DFT results

grain-boundary diffusion of Cu in the fcc Rh Σ5 (001) twist boundary by RPBE (remark: the same calculation in r2SCAN missed its lab check) → activation energy including any defect formation (along [310]) 1.62 eV, activation energy including any defect formation (along [-130]) 1.62 eV
grain-boundary diffusion of Mg in the fcc Cu Σ5 (001) twist boundary by GGA-PBEsol (remark: the same calculation in r2SCAN missed its lab check; may depend on the cell's width) → activation energy including any defect formation (along [310]) 0.88 eV, activation energy including any defect formation (along [-130]) 1.12 eV, activation energy in the easiest direction minus the bulk's -1.00 eV, activation energy in the easiest direction minus the bulk's, plus the segregation energy -1.49 eV
Ti diffusion along the (21-31) twin boundary in hcp Ru by r²SCAN (remark: this method missed its lab check; may depend on the cell's width) → activation energy including any defect formation (along [-12-1-3]) 2.73 eV, activation energy including any defect formation (in the plane, perpendicular to [-12-1-3]) 3.00 eV, activation energy in the easiest direction minus the bulk's -2.33 eV, activation energy in the easiest direction minus the bulk's, plus the segregation energy -2.82 eV
As grain-boundary diffusion in the Σ = 11 (113)[1-10] symmetric tilt GB of FCC Ir by RPBE (remark: the same calculation in r2SCAN missed its lab check; may depend on the cell's width) → activation energy including any defect formation (along [33-2]) 3.02 eV, activation energy in the easiest direction minus the bulk's -0.51 eV, activation energy in the easiest direction minus the bulk's, plus the segregation energy -1.27 eV